Calculated properties

r2SCAN predicts that a (110)-oriented surface of Li₂Nd₃In₄ (C2/m) has a work function φ of 2.94 eV.